Calculated properties

Within LAK, Ti3Ga (space group I4/mmm) is found to have a D(E) averaged from about 0.2 eV below to about 0.2 eV above EF of 0.792 states/eV per atom and an average Fermi velocity of 2.834 10⁵ m/s.

Within OFR2, Ta2Os (space group P-3m1) is found to have a D(E) averaged from about 0.2 eV below to about 0.2 eV above EF of 0.616 states/eV per atom and an average Fermi velocity of 5.363 10⁵ m/s.

ordered SrIn0.75Al0.25 (space group Pmm2) (shear strain of +2.4% between the [100] and [001] directions) was studied in SCAN, where its D(E) averaged from about 0.2 eV below to about 0.2 eV above EF equals 0.548 states/eV per atom.

BaSbAs2 (space group C2/m) (shear strain of +2.25% between the [010] and [100] directions) was studied in DFT-PBEsol, where its D(E) averaged from about 0.2 eV below to about 0.2 eV above EF equals 0.143 states/eV per atom, its strain energy equals 1.278 meV/atom and its shear stress equals 0.634 GPa.

Fe3Ni4Si (space group I4/mmm) was studied in DFT-r2SCAN, where its D(E) averaged from about 0.2 eV below to about 0.2 eV above EF equals 0.628 states/eV per atom, its near-EF spin polarization equals -49.17 %, its arithmetic mean of the Voigt and Reuss shear moduli equals 76.15 GPa, its Hill-averaged Young's modulus equals 199.2 GPa, its second-order elastic constant C11 equals 202.8 GPa and its second-order elastic constant C12 equals 128.1 GPa.

Within v2-sregTM, Pt2Ge3Se5 (space group R-3m) (remark: doubtful) is found to have a D(E) averaged from about 0.2 eV below to about 0.2 eV above EF of 0.447 states/eV per atom.

Within DFT-r2SCAN, CuAg3Al3 (space group R3m) is found to have a D(E) averaged from about 0.2 eV below to about 0.2 eV above EF of 0.290 states/eV per atom.

Within DFT-HSE06, Zr3W3Ir2 (space group Pmm2) (lattice fixed to that of Zr3Nb3Ir2) is found to have a D(E) averaged from about 0.2 eV below to about 0.2 eV above EF of 0.552 states/eV per atom.

Within DFT-r2SCAN, ordered MnAl1.5Ga1.5 (space group P2/m) is found to have a D(E) averaged from about 0.2 eV below to about 0.2 eV above EF of 0.413 states/eV per atom, a near-EF spin polarization of 26.92 % and a maximum local spin moment of 2.555 μB.

H2Hg2O3 (space group P-3m1) (lattice fixed to that of H2Cd2O3) was studied in rev-vdW-DF2, where its D(E) averaged from about 0.2 eV below to about 0.2 eV above EF equals 0.267 states/eV per atom, its second-order elastic constant C11 equals 103.3 GPa, its second-order elastic constant C12 equals 79.43 GPa, its second-order elastic constant C13 equals 64.20 GPa, its second-order elastic constant C33 equals 115.6 GPa and its second-order elastic constant C44 equals -1.25 GPa.

Ba4RhP (space group C2/m) was studied in AM05, where its D(E) averaged from about 0.2 eV below to about 0.2 eV above EF equals 0.707 states/eV per atom.

Within LAK, RuCoIr6 (space group P4/mmm) (at a pressure of 5 GPa) is found to have a D(E) averaged from about 0.2 eV below to about 0.2 eV above EF of 1.025 states/eV per atom.